Computed values

crystal  functional  minimum interfacial distance [Å]  interface dipole (ID) [eV]
body-centered cubic Nb (110) on rhombohedral RbNdS2 (10-14)  r2SCAN+rVV10  2.56  2.46
face-centered cubic Pd (111) on orthorhombic Sr2SnS4 (010)  r2SCAN+rVV10  2.23  2.21